Formula & Case & Method & Remark & Result \\
\hline
amorphous Al₂O₃ surface bearing 7.2 OH groups per nm² & MoCl5 adsorbed on a full inhibitor layer of iodoethane (bound by EtI + H* → C2H5* + HI; 4.5 per nm²), 1.11 nm² supercell & optB88-vdW//r2SCAN+rVV10 & not checked against measurements; one patch of a glass that a learned potential made; the slab has a lower form & molecular adsorption energy, E(surface + molecule) − E(surface) − E(molecule) -1.42 eV \\
otherwise hydrogen-covered silicon (110) surface & reaction Si2H6(g) → SiH3* + SiH3* (dissociative adsorption) at two bonded surface atoms (bare Si and bare Si), 1.25 nm² surface cell & r2SCAN+rVV10 & - & minimum length of the two newly formed Si-Si bonds in the product state 2.36 Å; maximum length of the two newly formed Si-Si bonds in the product state 2.36 Å \\